Formula  Symmetry  Theory  Mean distance from the Ti site to its 6 nearest neighbours [Å]
monoclinic Ti3ZrN4  C2/m  DFT (r2SCAN)  2.152
monoclinic W3TiS2Se6  Pm  PBE+D3(BJ)  2.505